First-principles data

Crystal, Symmetry, Method, Remark, Energy of mixing from SrAu3Ga2 and BaAu3Ga2 in the P6/mmm structure [meV/atom]
BaSrAu6Ga4, P6/mmm, r2SCAN+D4, doubtful: it includes the strain energy of another functional's geometry, 5.582